First-principles data

When a freestanding 1.14 nm thick membrane with (100) surface orientation, made of elemental rhodium (Fm-3m, no. 225) (number of atomic layers: 6, T: 300 K, transport axis: [011]) is calculated with PBEsol + non-self-consistent spin-orbit coupling on rescaled r2SCAN geometries (remark: not checked against measurements), the ballistic electrical conductance per unit transverse length is 25.2 G₀/nm, the Sharvin conductance per unit cross section GSh/A is 1.72 ×10¹⁵ S/m², the ratio of ballistic conductance per cross-sectional area to that of the bulk is 0.753 and the σ/σ_bulk in the constant relaxation time approximation with τ = τ_bulk is 0.574.

When a freestanding 0.23 nm thick membrane with (110) surface orientation, made of tungsten silicide (I4/mmm, no. 139) (thickness 1 ML, temperature 300 K, current direction [1-1-1]) is calculated with PBEsol on rescaled r2SCAN geometries (remark: not checked against measurements), the ballistic electrical conductance per unit transverse length is 5.08 G₀/nm, the Sharvin conductance per unit cross section GSh/A is 1.73 ×10¹⁵ S/m², the ratio of ballistic conductance per cross-sectional area to that of the bulk is 10.3, the σ/σ_bulk in the constant relaxation time approximation with τ = τ_bulk is 12.6 and the G↑/(G↑ + G↓) in the ballistic limit (↑ = majority spin) is 40 %.

We ran RPBE on rescaled PBEsol geometries on a freestanding 0.8 nm thick membrane with (110) surface orientation, made of cobalt monoaluminide (Pm-3m, no. 221) (slab of 4 atomic layers, ordered O adlayer (8.9 atoms/nm²) on the top surface, 300 K, transport along [001]) (remark: not checked against measurements) and found that its G_ball/W (ΔEF = -0.2 eV) is 8.34 G₀/nm, its G_ball/W (ΔEF = -0.1 eV) is 9.48 G₀/nm, its G_ball/W (ΔEF = +0.1 eV) is 8.92 G₀/nm and its G_ball/W (ΔEF = +0.2 eV) is 8.73 G₀/nm.

We ran PBEsol on rescaled r2SCAN geometries on a freestanding 0.59 nm thick membrane with (001) surface orientation, made of niobium monoarsenide (I4_1md, no. 109) (4 atomic layers thick, inequivalent surfaces, Nb termination on top, in-plane current along the less conductive <100> direction at 300 K) (remark: not checked against measurements) and found that its ballistic electrical conductance per unit transverse length is 3.99 G₀/nm, its Sharvin conductance per unit cross section GSh/A is 0.529 ×10¹⁵ S/m², its ratio of ballistic conductance per cross-sectional area to that of the bulk is 9.73, its σ/σ_bulk in the constant relaxation time approximation with τ = τ_bulk is 5.04 and its G↑/(G↑ + G↓) in the ballistic limit (↑ = majority spin) is 51 %.

When a freestanding 0.84 nm thick membrane with (10-10) surface orientation, made of molybdenum monophosphide (P-6m2, no. 187) (asymmetric slab of 6 atomic layers, P-terminated top surface, T = 300 K, transport along [0001]) is calculated with r2SCAN meta-GGA (remark: not checked against measurements), the G_ball/W (ΔEF = -0.2 eV) is 8.85 G₀/nm, the G_ball/W (ΔEF = -0.1 eV) is 9.32 G₀/nm, the G_ball/W (ΔEF = +0.1 eV) is 6.65 G₀/nm and the G_ball/W (ΔEF = +0.2 eV) is 5.35 G₀/nm.

When a freestanding 2.95 nm thick membrane with (110) surface orientation, made of ruthenium monoaluminide (Pm-3m, no. 221) (slab of 14 atomic layers, ordered N adlayer (7.9 atoms/nm²) on the top surface, 300 K, transport along [1-10]) is calculated with RPBE on rescaled r2SCAN geometries (remark: not checked against measurements; functionals differ widely on its moments), the G_ball/W (ΔEF = -0.2 eV) is 31.9 G₀/nm, the G_ball/W (ΔEF = -0.1 eV) is 30.9 G₀/nm, the G_ball/W (ΔEF = +0.1 eV) is 26.6 G₀/nm and the G_ball/W (ΔEF = +0.2 eV) is 22.9 G₀/nm.

When a freestanding 1.19 nm thick membrane with (0001) surface orientation, made of cobalt metal (P6_3/mmc, no. 194) (number of atomic layers: 6, T: 300 K, transport axis: [11-20]) is calculated with r2SCAN on rescaled PBEsol geometries (remark: not checked against measurements; a lower magnetic state may have been missed), the G_ball/W (ΔEF = -0.2 eV) is 15.6 G₀/nm, the G_ball/W (ΔEF = -0.1 eV) is 15.0 G₀/nm, the G_ball/W (ΔEF = +0.1 eV) is 16.9 G₀/nm and the G_ball/W (ΔEF = +0.2 eV) is 18.2 G₀/nm.

We ran r2SCAN meta-GGA on a freestanding 0.62 nm thick membrane with (100) surface orientation, made of metallic silver (Fm-3m, no. 225) (number of atomic layers: 3, T: 300 K, transport axis: [001]) (remark: not checked against measurements) and found that its ballistic electrical conductance per unit transverse length is 7.30 G₀/nm, its Sharvin conductance per unit cross section GSh/A is 0.918 ×10¹⁵ S/m², its ratio of ballistic conductance per cross-sectional area to that of the bulk is 1.07 and its σ/σ_bulk in the constant relaxation time approximation with τ = τ_bulk is 0.952.

When a freestanding 0.43 nm thick membrane with (0001) surface orientation, made of osmium (P6_3/mmc, no. 194) (number of atomic layers: 2, T: 300 K, transport axis: [1-100]) is calculated with RPBE on rescaled r2SCAN geometries (remark: not checked against measurements), the ballistic electrical conductance per unit transverse length is 9.06 G₀/nm, the Sharvin conductance per unit cross section GSh/A is 1.61 ×10¹⁵ S/m², the ratio of ballistic conductance per cross-sectional area to that of the bulk is 1.44 and the σ/σ_bulk in the constant relaxation time approximation with τ = τ_bulk is 1.05.

We ran r2SCAN meta-GGA on a free-standing 0.64 nm thick (110) film of IrAl (Pm-3m) (3 atomic layers, with 7.9 O atoms/nm² adsorbed in an ordered layer on the top face, 300 K, current along [1-10]) (remark: not checked against measurements) and found that its G_ball/W (ΔEF = -0.2 eV) is 3.83 G₀/nm, its G_ball/W (ΔEF = -0.1 eV) is 4.08 G₀/nm, its G_ball/W (ΔEF = +0.1 eV) is 3.74 G₀/nm and its G_ball/W (ΔEF = +0.2 eV) is 3.58 G₀/nm.

We ran RPBE on rescaled r2SCAN geometries on a freestanding 1.16 nm thick membrane with (100) surface orientation, made of elemental tantalum (Im-3m, no. 229) (number of atomic layers: 7, T: 300 K, transport axis: [001]) (remark: not checked against measurements) and found that its G_ball/W (ΔEF = -0.2 eV) is 18.1 G₀/nm, its G_ball/W (ΔEF = -0.1 eV) is 16.8 G₀/nm, its G_ball/W (ΔEF = +0.1 eV) is 13.4 G₀/nm and its G_ball/W (ΔEF = +0.2 eV) is 12.0 G₀/nm.

When a freestanding 1.35 nm thick membrane with (100) surface orientation, made of iridium (Fm-3m, no. 225) (number of atomic layers: 7, T: 300 K, transport axis: [001]) is calculated with r2SCAN meta-GGA (remark: not checked against measurements), the G_ball/W (ΔEF = -0.2 eV) is 31.0 G₀/nm, the G_ball/W (ΔEF = -0.1 eV) is 31.0 G₀/nm, the G_ball/W (ΔEF = +0.1 eV) is 30.8 G₀/nm and the G_ball/W (ΔEF = +0.2 eV) is 31.7 G₀/nm.

We ran PBEsol + non-self-consistent spin-orbit coupling on rescaled r2SCAN geometries on a freestanding 0.44 nm thick membrane with (110) surface orientation, made of gold (Fm-3m, no. 225) (number of atomic layers: 3, T: 300 K, transport axis: [1-10]) (remark: not checked against measurements) and found that its G_ball/W (ΔEF = -0.2 eV) is 5.56 G₀/nm, its G_ball/W (ΔEF = -0.1 eV) is 5.68 G₀/nm, its G_ball/W (ΔEF = +0.1 eV) is 5.86 G₀/nm and its G_ball/W (ΔEF = +0.2 eV) is 5.95 G₀/nm.

We ran RPBE on rescaled r2SCAN geometries on a freestanding 0.72 nm thick membrane with (100) surface orientation, made of nickel monoaluminide (Pm-3m, no. 221) (5 atomic planes, Al termination on each side, ordered Cl adsorption on the top surface at 6.1 atoms nm⁻², [011] transport at 300 K) (remark: not checked against measurements) and found that its G_ball/W (ΔEF = -0.2 eV) is 9.14 G₀/nm, its G_ball/W (ΔEF = -0.1 eV) is 8.62 G₀/nm, its G_ball/W (ΔEF = +0.1 eV) is 8.62 G₀/nm and its G_ball/W (ΔEF = +0.2 eV) is 9.25 G₀/nm.

We ran r2SCAN meta-GGA on a freestanding 1.24 nm thick membrane with (111) surface orientation, made of copper (Fm-3m, no. 225) (slab of 6 atomic layers, ordered O adlayer (9 atoms/nm²) on the top surface, 300 K, transport along [10-1]) (remark: not checked against measurements; magnetic here, unlike the bulk, perhaps spuriously; functionals differ widely on its moments) and found that its G_ball/W (ΔEF = -0.2 eV) is 11.2 G₀/nm, its G_ball/W (ΔEF = -0.1 eV) is 11.6 G₀/nm, its G_ball/W (ΔEF = +0.1 eV) is 11.3 G₀/nm and its G_ball/W (ΔEF = +0.2 eV) is 12.1 G₀/nm.

We ran r2SCAN meta-GGA on a freestanding 1.79 nm thick membrane with (100) surface orientation, made of aluminium (Fm-3m, no. 225) (number of atomic layers: 9, T: 300 K, transport axis: [011]) (remark: not checked against measurements) and found that its ballistic electrical conductance per unit transverse length is 30.7 G₀/nm, its Sharvin conductance per unit cross section GSh/A is 1.33 ×10¹⁵ S/m², its ratio of ballistic conductance per cross-sectional area to that of the bulk is 0.965 and its σ/σ_bulk in the constant relaxation time approximation with τ = τ_bulk is 0.904.

When a free-standing 2.92 nm thick (110) film of W (Im-3m) (13 atomic layers, 300 K, current along [001]) is calculated with PBEsol on rescaled r2SCAN geometries (remark: not checked against measurements), the ballistic electrical conductance per unit transverse length is 39.5 G₀/nm, the Sharvin conductance per unit cross section GSh/A is 1.06 ×10¹⁵ S/m², the ratio of ballistic conductance per cross-sectional area to that of the bulk is 1.07 and the σ/σ_bulk in the constant relaxation time approximation with τ = τ_bulk is 0.941.

We ran r2SCAN meta-GGA on a freestanding 2.9 nm thick membrane with (110) surface orientation, made of molybdenum (Im-3m, no. 229) (slab of 13 atomic layers, ordered H adlayer (7.1 atoms/nm²) on the top surface, 300 K, transport along [1-1-1]) (remark: not checked against measurements) and found that its G_ball/W (ΔEF = -0.2 eV) is 39.3 G₀/nm, its G_ball/W (ΔEF = -0.1 eV) is 40.7 G₀/nm, its G_ball/W (ΔEF = +0.1 eV) is 44.5 G₀/nm and its G_ball/W (ΔEF = +0.2 eV) is 47.4 G₀/nm.

When a free-standing 0.44 nm thick (11-20) film of WC (P-6m2) (3 atomic layers, 300 K, current along [0001]) is calculated with r2SCAN meta-GGA (remark: not checked against measurements; magnetic here, unlike the bulk, perhaps spuriously; functionals differ widely on its moments; another spin state competes), the G_ball/W (ΔEF = -0.2 eV) is 6.00 G₀/nm, the G_ball/W (ΔEF = -0.1 eV) is 6.07 G₀/nm, the G_ball/W (ΔEF = +0.1 eV) is 6.12 G₀/nm and the G_ball/W (ΔEF = +0.2 eV) is 6.02 G₀/nm.

We ran PBEsol on rescaled r2SCAN geometries on a freestanding 1.84 nm thick membrane with (010) surface orientation, made of nickel monosilicide (Pnma, no. 62) (slab of 11 atomic layers, ordered O adlayer (3.5 atoms/nm²) on the top surface, 300 K, transport along [100]) (remark: not checked against measurements) and found that its G_ball/W (ΔEF = -0.2 eV) is 10.5 G₀/nm, its G_ball/W (ΔEF = -0.1 eV) is 11.1 G₀/nm, its G_ball/W (ΔEF = +0.1 eV) is 12.5 G₀/nm and its G_ball/W (ΔEF = +0.2 eV) is 12.9 G₀/nm.

When a freestanding 0.72 nm thick membrane with (110) surface orientation, made of scandium trialuminide (Pm-3m, no. 221) (5 atomic planes, Al termination on each side, ordered O adsorption on the top surface at 4.2 atoms nm⁻², [1-10] transport at 300 K) is calculated with r2SCAN meta-GGA (remark: not checked against measurements), the ballistic electrical conductance per unit transverse length is 2.60 G₀/nm, the Sharvin conductance per unit cross section GSh/A is 0.278 ×10¹⁵ S/m², the ratio of ballistic conductance per cross-sectional area to that of the bulk is 0.487, the σ/σ_bulk in the constant relaxation time approximation with τ = τ_bulk is 0.220 and the ballistic conductance normalized to the clean-film value in the same crystallographic direction is 0.427.

When a freestanding 0.64 nm thick membrane with (001) surface orientation, made of rhodium monosilicide (Pnma, no. 62) (slab of 8 atomic planes cleaved to leave Si 0.93 Å above the underlying Rh plane on each face, conduction along [100] at 300 K) is calculated with PBEsol + non-self-consistent spin-orbit coupling on rescaled r2SCAN geometries (remark: not checked against measurements), the ballistic electrical conductance per unit transverse length is 2.63 G₀/nm, the Sharvin conductance per unit cross section GSh/A is 0.321 ×10¹⁵ S/m², the ratio of ballistic conductance per cross-sectional area to that of the bulk is 2.72 and the σ/σ_bulk in the constant relaxation time approximation with τ = τ_bulk is 4.29.

When a freestanding 0.56 nm thick membrane with (10-10) surface orientation, made of dipalladium silicide (P-62m, no. 189) (slab of 7 atomic planes cleaved to leave Pd 0.34 Å above the underlying Si plane on each face, conduction along [0001] at 300 K) is calculated with PBEsol + non-self-consistent spin-orbit coupling on rescaled r2SCAN geometries (remark: not checked against measurements), the G_ball/W (ΔEF = -0.2 eV) is 3.27 G₀/nm, the G_ball/W (ΔEF = -0.1 eV) is 3.25 G₀/nm, the G_ball/W (ΔEF = +0.1 eV) is 2.29 G₀/nm and the G_ball/W (ΔEF = +0.2 eV) is 2.33 G₀/nm.

When a free-standing 3.01 nm thick (110) film of CoSi2 (Fm-3m) (16 atomic layers, 300 K, current along [001]) is calculated with r2SCAN meta-GGA (remark: not checked against measurements), the G_ball/W (ΔEF = -0.2 eV) is 21.5 G₀/nm, the G_ball/W (ΔEF = -0.1 eV) is 21.4 G₀/nm, the G_ball/W (ΔEF = +0.1 eV) is 21.6 G₀/nm and the G_ball/W (ΔEF = +0.2 eV) is 21.3 G₀/nm.